Simulation summary

## bare GaN(10-10), reaction ZnEt2 → ZnEt* + Et* (dissociative adsorption), periodic cell with a 0.99 nm² cross section
HSE06-D3(BJ)//r2SCAN+rVV10 results
remark: not checked against measurements; crowded by its periodic images
E_ads before reaction (negative = bound): -1.75 eV